Ba₂Cl₃Br in P-3m1 | SevenNet-0 (machine-learned potential) | elastic constant C11: 50.40 GPa | elastic constant C12: 50.80 GPa | elastic constant C13: 25.28 GPa | elastic constant C33: 41.24 GPa | elastic constant C44: 16.44 GPa
Si₃GeC₄ in Cm, Cm-ordered, unlike-pair fraction 33% | HSE12 | calculated band gap: 3.37 eV
NbW3Se7Te in P3m1 | r2SCAN+D3(BJ) | density: 8.545 g/cm³ | mean distance to the nearest neighbour: 2.562 Å | lattice constant a: 3.356 Å | lattice constant c: 26.39 Å | mean distance from the Nb site to its 6 nearest neighbours: 2.663 Å
In3Al5PAs7 in R3m | MACE-MPA-0 (machine-learned potential) | elastic constant C44: 23.85 GPa | Poisson's ratio (Hill average): 0.320 | Vickers hardness (empirical estimate): 4.271 GPa | longitudinal speed of sound in a polycrystal: 5.000 km/s | transverse speed of sound in a polycrystal: 2.572 km/s | elastic Debye temperature: 292.8 K
Cr₄GeC₂As in P-6m2 | AM05 | magnetic moment: 0.59 μB/atom
Mg4ZnCdO6 in C2, +2% uniaxial strain along [010], other dimensions held | PBEsol | electron effective mass: 0.27 m_e
SrO₂ in I4/mmm, under an applied pressure of 12 GPa | DD-RSH-CAM | calculated band gap: 6.47 eV
Rh₂CuAl in P2/m, constrained to the Ni₂CuAl lattice | LDA | density of states within about 0.2 eV of the Fermi level: 0.495 states/eV per atom
Co2Ru2Ni3 in R3m | SevenNet-l3i5 (machine-learned potential) | bulk modulus: 192 GPa
B3AlNAs3 in P3m1 | HSE06 (remark: without LO-TO splitting) | highest zone-center phonon: 935 cm-1
PtAg₂CuAl₄ in P3m1 | LDA | density of states within about 0.2 eV of the Fermi level: 0.183 states/eV per atom
Zr₂YSe₄ in P2/m | r²SCAN | density of states within about 0.2 eV of the Fermi level: 0.518 states/eV per atom
C4H6Cl10Sn4 in P-1 | rVV10 | volume: 20.3 Å³/atom
Fe₆PtNi in Fm-3m, under biaxial strain of +0.75% in the (110) plane | EAM (force field) | volume: 11.7 Å³/atom
Hf₃Pd₄Si₄ in Immm | HSE06 | volume: 15.8 Å³/atom
Ru₃PtNi₂ in P3m1 | PBEsol | density of states within about 0.2 eV of the Fermi level: 1.307 states/eV per atom | spin polarisation near the Fermi level: -39.97 % | largest spin moment on one atom: 0.599 μB | orbital moment of the most magnetic element: 0.047 μB